CdI2-type HfSe2 by rev-vdW-DF2 → lowest optical phonon frequency at Γ (imaginary shown as negative) 95.91 cm^-1